| Formula | Symmetry | Case | Method | Remark | Result |
|---|---|---|---|---|---|
| Rb2CuNiCl6 | P-3m1, No. 164 | under biaxial strain of +1% in the (0001) plane | DFT-r2SCAN | doubtful | spin polarisation near the Fermi level -100 % |
| Fe4PtPd | F-43m, No. 216 | parallel spin configuration | mBEEF | doubtful | spin polarisation near the Fermi level -54.03 % |
| Ni2Cu4Al | R3m | -2.4% biaxial strain in the (0001) plane | OFR2 | doubtful | spin polarisation near the Fermi level -24.75 % |
| TiNb3S4Se4 | P3m1, No. 156 | P = 6 GPa | r²SCAN+D3(BJ) | - | spin polarisation near the Fermi level -30.05 %; largest spin moment on one atom 0.498 μB |
| Cs2NaTiCl6 | Fm-3m, No. 225 | P = 3 GPa | DFT-r2SCAN | - | spin polarisation near the Fermi level 100 %; largest spin moment on one atom 0.865 μB |
| SrAu3Ni2 | P6/mmm | - | DFT-HSE06 | doubtful: the run may have ended in a false, metastable or unconverged electronic or spin state | spin polarisation near the Fermi level -56.06 %; elastic constant C11 76.17 GPa; elastic constant C12 169.5 GPa; elastic constant C13 65.33 GPa; elastic constant C33 128.9 GPa; elastic constant C44 45.91 GPa |
| L12 ErPt3 | - | - | DFT-HSE06 | - | spin polarisation near the Fermi level -6.56 %; largest spin moment on one atom 2.962 μB |
| LaCeMn2Al6 | Fm-3m, No. 225 | - | DFT-PBEsol | - | spin polarisation near the Fermi level 70.31 %; shear modulus (Hill average) 61.88 GPa; Young's modulus (Hill average) 152.8 GPa; elastic constant C11 253.9 GPa; elastic constant C12 17.16 GPa; elastic constant C44 38.83 GPa |